Calculated properties

- Ba2SiSe4 (P2_1/m): GGA-PBE volume 31.4 Å³/atom
- NaLaO2 (sodium lanthanum oxide) (C2/m): r²SCAN volume 16.4 Å³/atom